Simulation summary

compound & case & theory & remark & segregation energy E_seg, referenced to the lowest-energy site in bulk Ru (negative means segregation is favorable) [eV] \\
\hline
interstitial O at the asymmetric 22° grain boundary (10 -9 -1 7)/(5 -11 6 7) in hcp Ru & site ranked 114 of 136 from the most stable by a learned potential, 0.84 solute atoms per nm² & r2SCAN meta-GGA & not checked against measurements & -0.38 \\